Simulation summary

## methylated amorphous SiO₂ with 2.8 Si-CH₃/nm² and 1.4 OH/nm² (model of SiOCH), reaction O-H* + RuCpEt(CO)2 → O-Ru(C5H5)(CO)2* + C2H6 (RuCpEt(CO)2 = dicarbonyl(cyclopentadienyl)(ethyl)ruthenium) at a full inhibitor layer of (dimethylamino)trimethylsilane (bound by SiMe3(NMe2) + H* → SiC3H9* + C2H7N; 0.7 per nm²), 1.45 nm² cell, gas at 10 Pa
transition-state theory on ωB97M-V//r²SCAN+rVV10 results
remark: not checked against measurements; a higher saddle may lie on the way; an unconfirmed saddle; one patch of a glass that a learned potential made; the slab may have a lower form; with estimated vibrations
log10 of the surface reaction rate constant relative to the adsorbed state, k in s⁻¹, T = 250 °C: -13.6

## amorphous Al₂O₃ with 7.2×10¹⁴ OH/cm², reaction O-[C4H12NSi]* + Mo(NMe2)4 → O-Mo(NMe2)3* + [C4H12NSi]NMe2 (Mo(NMe2)4 = tetrakis(dimethylamido)molybdenum) at a full inhibitor layer of bis(dimethylamino)dimethylsilane (bound by SiMe2(NMe2)2 + H* → SiC4H12N* + C2H7N; 1.8 per nm²), 1.11 nm² cell, gas at 10 Pa
transition-state theory on optB88-vdW//r²SCAN+rVV10 results
remark: not checked against measurements; an unconfirmed saddle; its electronic state is in doubt; one patch of a glass that a learned potential made; the slab has a lower form; with estimated vibrations
log10 of the surface reaction rate constant relative to the adsorbed state, k in s⁻¹, T = 250 °C: -14.7

## a-Si₃N₄ surface bearing 4.3 NH₂ groups and 4.3 NH groups per nm², reaction [C6H4N3]* + Ru(tmm)(CO)3 → [C6H4N3]Ru(tmm)(CO)2* + CO (Ru(tmm)(CO)3 = tricarbonyl(trimethylenemethane)ruthenium) at a full inhibitor layer of benzotriazole (bound by benzotriazole + NH2* → C6H4N3* + NH3; 3.4 per nm²), 1.16 nm² cell, gas at 10 Pa
transition-state theory on rev-vdW-DF2//r²SCAN+rVV10 results
remark: not checked against measurements; from a constrained structure, not a true saddle; its edge-sharing tetrahedra may be unusually reactive; one patch of a glass that a learned potential made; the slab has a lower form; with estimated vibrations
log10 of the surface reaction rate constant relative to the adsorbed state, k in s⁻¹, T = 250 °C: -26.1

## amorphous HfO₂ with 6.7×10¹⁴ OH/cm², reaction O-[C6H11]* + HfCl4 → O-HfCl3* + [C6H11]Cl at a full inhibitor layer of 3-hexyne (bound by hexyne + H* → C6H11*; 2.5 per nm²), 1.19 nm² cell, gas at 10 Pa
transition-state theory on optB88-vdW//r²SCAN+rVV10 results
remark: not checked against measurements; from a constrained structure, not a true saddle; one patch of a glass that a learned potential made; with estimated vibrations
log10 of the surface reaction rate constant relative to the adsorbed state, k in s⁻¹, T = 250 °C: -5.4